Simulation summary

Compound; Symmetry; Case; Functional; Remark; Result
Si3H8* → SiH3SiH2* + SiH3* on tetragonal WSi2(112) (Si-terminated) with 9.6 CO/nm² preadsorbed; -; periodic surface cell of 1.24 square nanometres; optB88-vdW//rev-vdW-DF2; "the same calculation in rev-vdW-DF2 missed its lab check on clean surfaces' barriers; the layer has a lower arrangement that the search missed; the surface itself rearranges; counts from the reactant's rearranged layer; the search may have missed a lower arrangement of the layer; may include a further rebuilding of the surface; the layer is metastable; a lower path may have been missed; no saddle, and the path may rise further"; energy of the proposed path's top relative to the gas-phase reactant 2.20 eV
amorphous In-Ga-Zn oxide (In:Ga:Zn = 2:3:1); -; "O atom (bonded to 1 In, 1 Ga and 1 Zn; to 1 In, 1 Ga and 2 Zn without the defect; 3.25 Å from the defect) at an O vacancy with one H 4.2 Å away (charge -1; as H on metal; the missing O was bonded to 2 In and 2 Ga; the metals nearest to the vacant site are In at 1.6 Å, Zn at 1.8 Å, Ga at 1.9 Å, Ga at 3.1 Å and Ga at 3.6 Å)"; LAK on r2SCAN geometries; "such values missed their lab check; a learned potential made the glass; it may ionize in a larger cell; metals trap two of the electrons, and in HSE06 such forms are almost never as stable as charge +1"; quadrupole coupling C_Q of ¹⁷O 5.40 MHz
the reaction H2O* + F* → HF* + OH* on Al/Cu-terminated θ-CuAl2(101); -; -; optB88-vdW//rev-vdW-DF2; not checked against measurements; reaction energy (each species adsorbed separately) 0.66 eV
gaseous ErC14H19O in the saturated vapor over solid Er2(OtBu)2(C5H5)4; -; crystalline molecular solid, P21/c symmetry, primitive-cell Z = 2; PBE0-D4//rev-vdW-DF2; "the same calculation in rev-vdW-DF2 missed its lab check on differences between like compounds; melting and decomposition are ignored; this method overstates metal-organics' vapor pressures, on average over tenfold; a very soft mode may overstate the entropy and pressure"; mole fraction (at the temperature where the vapor pressure is 1 Torr) 0.58
bare (-111) surface of monoclinic ZrO2; -; "gain peak (mostly the rock of CH3 bonded to N; the highest in wavenumber of 3 such) in the infrared difference spectrum (after less before, reacting groups only, field normal to the surface, 20 cm-1 line width) of the step SiMe3(NMe2) → SiMe3* + NMe2*, slab model with a cell area of 1.3 nm²"; r2SCAN+rVV10; "such values missed their lab check in r2SCAN+rVV10; the product may have lower forms"; harmonic wavenumber 1204 cm-1
monoclinic HfO2; P21/c; F on O's site next to Y on Hf's site, charge -1, spin 1/2, on the O site with 3 Hf at a mean 2.08 Å, about C1 symmetry, nucleus: Hf with 7 O at 2.07 to 2.25 Å, 3.19 Å from the atom with the most spin; HSE06; "hardly checked against measurements for such a metal; the orbital term is left out, and may be large; the isotropic part lacks core polarization"; "isotropic ¹⁷⁷Hf hyperfine coupling a -18.7 MHz; axial ¹⁷⁷Hf hyperfine coupling b (A∥ = a + 2b) 6.04 MHz"
clean (111) surface of copper; -; "C atom (in C8H24N4Ta; bonded to 3 H and N; one of 8 alike) of the adsorbed product of the step Ta(NMe2)5 → Ta(NMe2)4* + NMe2*, adsorbed at a surface density of 1.14 × 10¹⁴ per cm²"; r2SCAN ΔSCF on r2SCAN+rVV10 geometries; "not checked against measurements; the product may have lower forms; the hole is probably overscreened in this small cell"; "core-level C 1s binding-energy shift (relative to C bonded to 3 H and N in gaseous Ta(NMe2)5, after adding the adsorbate-free surface's work function) 0.45 eV; final-state (screening) part of the C 1s shift (relative to C bonded to 3 H and N in gaseous Ta(NMe2)5, after adding the adsorbate-free surface's work function) -1.91 eV"
pristine (101) facet of anatase TiO2; -; "Cl atom (bonded to Ta, and to Ti of the surface; one of 2 alike) of intact adsorbed TaCl5, adsorbed at a surface density of 0.86 × 10¹⁴ per cm²"; r2SCAN on r2SCAN+rVV10 geometries; -; "Bader charge of Cl (ground state) -0.61 e; Bader charge of Cl (with the core hole, counting its charge) 0.04 e; adsorbate's gain of Bader electrons with the core hole (which overstates the charge transfer) 0.18"
amorphous Ga-Zn oxide (Ga:Zn = 1:1); -; "O atom (bonded to 2 Ga and 1 Zn; 2.84 Å from the defect) at an O vacancy holding one H (charge +1; as H on metal; the missing O was bonded to 1 Ga and 2 Zn; nearest metals Ga at 1.7 Å, Zn at 2.0 Å, Zn at 2.2 Å, Zn at 2.9 Å and Zn at 3.8 Å)"; r²SCAN; "such values missed their lab check; a learned potential made the glass"; "quadrupole coupling C_Q of ¹⁷O 5.15 MHz; field-gradient asymmetry η 0.89"
diamond-cubic Ge; Fd-3m; Fe on Ge's site, at the measured lattice, charge -2, spin 2, about D2d symmetry, nucleus: Ge with 4 Ge at 2.43 to 2.46 Å, 4.01 Å from the atom with the most spin, mean of 4 alike; DD-PBE0 on HSE06 geometries; -; net spin on the atom (in its Voronoi cell) 0.011 electrons
In-Ga-Zn oxide (amorphous, 5:1:6 metal atomic ratio); -; "O atom (bonded to 3 In and 1 Zn; 3.19 Å from the defect) at an O vacancy holding two H (charge 0; as two H on metals; the missing O was bonded to 4 Zn; nearest metals Zn at 1.9 Å, Zn at 1.9 Å, Zn at 1.9 Å, Zn at 2.2 Å and Ga at 3.5 Å)"; r²SCAN; "not checked against measurements; a learned potential made the glass; with the core hole its sign may differ"; "initial-state O 1s binding-energy shift (relative to its element's mean in the defect-free film) -0.04 eV; initial-state O 1s binding-energy shift (relative to the same atom without the defect) -0.19 eV"
β-ZrF4(100) with one added ZrF4 unit; -; ligand transfer F* + Sn(acac)2 → acac* + SnF(acac), which hands acac to the added Zr atom (originally bonded to 6 F), in-plane supercell area: 1.54 nm2; r2SCAN+rVV10; "not checked against measurements; the product has a lower form"; reaction energy (from the separated reactants to the separated products) -0.20 eV
ordered Hf0.5Zr0.5O2; No. 7; N_{O}-Ti_{Hf} pair, polar orthorhombic phase, Hf and Zr in alternate (001) planes, charge 0, spin 1/2, on the O site with 2 Hf and 1 Zr at a mean 2.11 Å, about C1 symmetry, nucleus: O with 1 Hf at 2.10 Å, 2 Zr at 2.10 to 2.23 Å and 1 Ti at 2.32 Å, 2.69 Å from the atom with the most spin; HSE06; this charge is never the stable one; "isotropic ¹⁷O hyperfine coupling a -19.1 MHz; axial ¹⁷O hyperfine coupling b (A∥ = a + 2b) -6.18 MHz; quadrupole coupling eQVzz/h of ¹⁷O -2.02 MHz; field-gradient asymmetry η 0.28; net spin on the atom (in its Voronoi cell) 0.037 electrons; net s spin on the atom (in its PAW sphere) 0.002 electrons"
zinc-blende carborundum; -; point defect Cu_{Si}, 3C polytype, -1 charge state, S = 1, approximately C_3v symmetry; DD-PBE0 on HSE06 geometries; -; "net spin on all the C atoms 1.30 electrons; net spin on all the Cu atoms 0.57 electrons; net spin on all the Si atoms 0.13 electrons"
thermal ALD of cobalt on Co(0001) with Co(CO)3(NO) as the precursor, followed by O2 and then NH3; -; doses: 10 Pa for 2 s then 100 Pa for 10 s then 100 Pa for 10 s, with 5 s purges; a mean-field microkinetic model on optB88-vdW//rev-vdW-DF2 (worse than guessing on published processes); "this model missed its lab check; the model has no sink for the precursor's carbon, so any that stays limits growth; no sign that the precursor is stable; near this end, a gap in growth may be false, as a full layer can jam in the model"; highest temperature of the ALD window (scanned from 50 to 400 °C) 100 °C
splitting of Hf(NH3)Cl4* into HfCl4* + NH3* on the mixed hafnium/nitrogen-terminated HfN(100) surface; -; -; r2SCAN+rVV10//rev-vdW-DF2; "the same calculation in rev-vdW-DF2 missed its lab check; no saddle was found on the path"; energy of the proposed path's top above the adsorbed reactant 1.27 eV
α-cristobalite SiO2(101) with a single-silanol density of 4.9 nm⁻²; -; "band of the Ga-O stretch of O bonded to Ga and Hf (mixed with the bend of OH bonded to Hf; the lower in wavenumber of 2 such; 2 modes per cell) at the reacting site after the step Hf-O-H* + GaMe3 → Hf-O-GaMe2* + CH4 (earlier: HfCl4 binds at O-H and loses Cl as HCl, then H2O replaces the grafted group's Cl with OH, releasing HCl (three times)), slab model with a cell area of 1.6 nm²"; GGA-PBEsol; "not checked against measurements; the product may have lower forms; less sure, as it couples to atoms that were held"; infrared intensity (per cell, field normal to the surface) 150 km/mol
fluorine incorporated in place of oxygen in an amorphous oxide of In, Ga and Zn in the atomic ratio 3:2:1; -; site mean; HISS + transition-state theory with r2SCAN prefactors; "a learned potential made the glass; not checked against measurements; a lower hop is often missed; one hop doesn't show how mobile it is"; "log10 of the lowest-barrier hop's rate per second (charge +1, F moves to another place, at 100 °C) -8.1; log10 of the lowest-barrier hop's rate per second (charge +1, F moves to another place, at 250 °C) -2.0; log10 of the lowest-barrier hop's rate per second (charge +1, F moves to another place, at 400 °C) 1.3"
the gas-phase ligand exchange Ni(Me-amd)2 + BH3 → NiH(Me-amd) + BH2N(C(CH3)(NCH3))(CH3); -; Me-amd: N,N'-dimethylacetamidinate; PBE0-D3(BJ)//ωB97X-D3(BJ); not checked against measurements; reaction enthalpy at 298 K -20.6 kJ/mol
a free-standing (10-10) film of 6 cation layers cut from wurtzite (P63mc) GaN; -; 2×1 cell, bare, doped with 1 Y for Ga per 33 Å² cell, dopants in the outermost cation layer; r2SCAN+rVV10; not checked against measurements; "mean change on doping in the bond vectors of cation layer 1 (counted from the face near the dopants) 0.23 Å; mean change on doping in the bond vectors of cation layer 2 (counted from the face near the dopants) 0.02 Å; mean change on doping in the bond vectors of cation layer 3 (counted from the face near the dopants) 0.01 Å; mean change on doping in the bond vectors of cation layer 4 (counted from the face near the dopants) 0.00 Å; mean change on doping in the bond vectors of cation layer 5 (counted from the face near the dopants) 0.00 Å; mean change on doping in the bond vectors of cation layer 6 (counted from the face near the dopants) 0.00 Å"
amorphous In-Ga-O with In:Ga = 2:1; -; "O atom (bonded to 3 In and 1 Ga; 3.48 Å from the defect) at an O vacancy (charge 0; the missing O was bonded to 1 In and 2 Ga; nearest metals Ga at 1.7 Å, Ga at 2.0 Å, In at 2.4 Å, In at 2.9 Å and Ga at 3.7 Å)"; HSE06 on r2SCAN geometries; "such values missed their lab check; a learned potential made the glass; it may ionize in a larger cell; the sign means little, as η is near 1"; quadrupole coupling C_Q of ¹⁷O 1.60 MHz
interstitial H near the a-La2O3/a-SiO2 interface; -; a-La2O3 side, 1.6 Å from interface 2, nearest neighbors 1 La and 1 O (q = +1), 4 La (q = -1); HSE06; "one site in one model; a metastable level; includes a wider rearrangement of the stack; the H stays a proton, with its electrons on the stack's own atoms; not converged with the cell's size; its depth differs with its charge; this method missed its lab check"; "transition level above valence band of amorphous La2O3 (0/-1) 2.24 eV; transition level below conduction band of amorphous La2O3 (0/-1) 2.48 eV; transition level above valence band of amorphous SiO2 (0/-1) 4.38 eV; transition level below conduction band of amorphous SiO2 (0/-1) 3.09 eV"
bare TiO2-terminated tetragonal SrTiO3(001) after adsorption of 7.4 HCl per nm²; -; in-plane supercell area: 1.21 nm2; r2SCAN+rVV10; "a rebuilt layer, which a real surface needn't reach; from a provisional projection"; "mean H-O ICOHP (added H bonded to 1 O) -9.33 eV; mean H-O bond order ICOBI (added H bonded to 1 O) 0.77"
the gas-phase protolysis Rh(EtCp)(CO)2 + CH3SH → Rh(CH3S)(CO)2 + EtCpH; -; EtCpH: 1-ethylcyclopentadiene; PW6B95-D3(BJ)//ωB97X-D3(BJ); the same calculation in ωB97M-V missed its lab check on transition metals' reaction enthalpies; reaction enthalpy at 298 K 103.2 kJ/mol
polar Pca2₁ phase of ZrO2 with 3.12 cat.% La and 3.12 cat.% V; -; stress-free, one Zr30LaVO64 SQS, monodomain, 1 = long axis, 3 = polarization direction with fluorite as the nonpolar reference; HSE06; not checked against measurements; "piezoelectric constant d33 -1.9 pm/V; piezoelectric constant d31 -7.9 pm/V; piezoelectric constant d32 -1.9 pm/V; piezoelectric constant d15 -9.2 pm/V; piezoelectric constant d24 8.6 pm/V; piezoelectric constant d33,f of a clamped film (along c) -4.23 pm/V"
diamond (carbon); -; Be_{C}-O_{C} pair, M_tot = 0 μ_B at q = 0, M_tot = 1 μ_B at q = -1; r²SCAN; "other motions may carry the capture; the carrier changes its orbital on the way; such barriers missed their lab check, and real ones can be far lower"; "Marcus capture barrier (electron capture at charge 0) 0.93 eV; Marcus capture barrier (hole capture at charge -1) 0.21 eV"
homogeneous gas reaction in which Mo(CH2CHCH2)4 and Si2H6 swap ligands to yield MoH(CH2CHCH2)3 and CH2CHCH2SiH2SiH3; -; -; transition-state theory with Eckart tunneling on PBE0-D3(BJ)//ωB97X-D3(BJ); "not checked against measurements; part of the path wasn't followed, so the barrier may be higher"; "log10 of the rate constant in cm³ molecule⁻¹ s⁻¹ (100 °C, high-pressure limit) -30.0; log10 of the rate constant in cm³ molecule⁻¹ s⁻¹ (200 °C, high-pressure limit) -26.7; log10 of the rate constant in cm³ molecule⁻¹ s⁻¹ (300 °C, high-pressure limit) -24.5; log10 of the rate constant in cm³ molecule⁻¹ s⁻¹ (400 °C, high-pressure limit) -22.9"
InN (space group P63mc) with 1.39% O occupancy of the N sites (4.5×10²⁰ O atoms per cm³); -; periodically doped with neutral impurities, r2SCAN cell parameters from before doping, excluding SOC; r²SCAN; the same calculation in HSE06 missed its lab check; "rise of the absorption edge (undoped host with as many electrons in rigid bands) 1.357 eV; optical effective mass (undoped host with as many electrons in rigid bands) 0.334 m_e; unscreened plasma energy (undoped host with as many electrons in rigid bands) 1.36 eV"
H2O2 adsorbed on the Ir(111) surface precovered with 2.9 × 10^14 PF3/cm²; -; periodic surface cell of 1.03 square nanometres; rev-vdW-DF2; this method missed its lab check on clean surfaces; "adsorption energy (negative if bound) -0.69 eV; change in adsorption energy from the clean surface (positive if weaker) -0.03 eV"
amorphous Ga-Zn-O with Ga:Zn = 5:1; -; "Ga atom (bonded to 4 O and 1 H; to 4 O without the defect; 1.57 Å from the defect) at an O vacancy holding one H (charge +1; as H on metal; the missing O was bonded to 3 Ga; nearest metals Ga at 1.6 Å, Ga at 1.9 Å, Ga at 2.3 Å, Ga at 3.2 Å and Ga at 3.6 Å)"; r²SCAN; "not checked against measurements; a learned potential made the glass; includes a lasting rearrangement of the glass; without the cell's charged background, about 0.2 eV higher per unit of positive charge; with the core hole its sign may differ"; "initial-state Ga 1s binding-energy shift (relative to its element's mean in the defect-free film) 0.65 eV; initial-state Ga 1s binding-energy shift (relative to the same atom without the defect) 0.53 eV"
dissociation of adsorbed SiH3Cl into adsorbed SiH2Cl and H on the Si-terminated C54-TiSi2(111) surface precovered with 1.7 C6H6/nm²; -; periodic surface cell of 1.82 square nanometres; rev-vdW-DF2; "this method missed its lab check on clean surfaces' barriers; a pose with a barely broken bond is lower; an adsorbed state may be short-lived"; activation barrier from the adsorbed reactant 0.03 eV
GaAlSb2; P-4m2; interstitial Fe, an ordered alloy; r2SCAN+rVV10 with HSE06 band edges; a lower state may be missing; "zero phonon line (hole capture at charge 0) 0.81 eV; relaxation energy (hole capture at charge 0) 0.17 eV; mean phonon energy (hole capture at charge 0) 24 meV; lower bound on the Huang Rhys factor (hole capture at charge 0) 7.2; classical barrier to nonradiative capture (hole capture at charge 0) 0.60 eV; emission width at 300 K (hole capture at charge 0) 0.23 eV"